compound  functional  result
a Σ5(210) grain boundary in Cu with C in hole 1  r2SCAN (VASP, on a learned potential's structure, cutoff ev: 450, mesh ang: 32)  segregation energy per defect -0.79 eV; grain-boundary energy γGB 0.12 J m⁻²
vacancy-containing Ru (10-12) grain boundary (large-volume Ru site vacant)  r2SCAN (our DFT code, on a learned potential's structure, mesh ang: 32)  segregation energy per defect -0.416 eV; grain-boundary energy γGB 3.305 J m⁻²
a Σ3(111) grain boundary in Mo with O in hole 2, in a 2-fold cell  PET-MAD (a learned potential)  segregation energy per defect -2.13 eV; grain boundary expansion 0.317 angstrom
a Σ11(113) grain boundary in Rh with C in hole 1  r2SCAN (our DFT code, on a learned potential's structure, mesh ang: 32)  segregation energy per defect -0.0400 eV
(10-11) grain boundary in Ru with O at interstitial site 1, in a 2-fold supercell  r2SCAN (our DFT code, on a learned potential's structure, cutoff ev: 650, mesh ang: 32)  segregation energy per defect -0.73 eV
a Σ13(510) grain boundary in Cu, second form, with S for its tight atom  r²SCAN  segregation energy per defect -1.63 eV; grain-boundary energy γGB 0.26 J m⁻²; grain boundary expansion 0.747 angstrom
Σ17(410) grain boundary in Cu with substitutional O at the loose site  HSE06 (our DFT code, on a learned potential's structure, mesh ang: 32)  segregation energy per defect -0.77 eV
a Σ3(112) grain boundary in Mo with its tight atom taken out, in a 4-fold cell  r²SCAN  segregation energy per defect -0.534 eV; grain-boundary energy γGB 1.499 J m⁻²; grain boundary expansion 0.297 angstrom
a Σ3(111) grain boundary in Rh with S in hole 1  r²SCAN  segregation energy per defect -0.24 eV; grain-boundary energy γGB -0.5 J m⁻²; grain boundary expansion 1.67 angstrom; specific resistance AR 0.454 fΩ m²
Σ5(310) grain boundary in Mo with C at interstitial site 1, O at interstitial site 2 and substitutional C at the tight site  PET-MAD (a learned potential)  segregation energy per defect -1.82 eV; grain boundary expansion 1.48 angstrom
Ru (10-14) GB structure 2 with S_i at site 3  PET-MAD (a learned potential, grain ang: 16, relaxed ang: 10)  segregation energy per defect -1.79 eV; grain boundary expansion 0.549 angstrom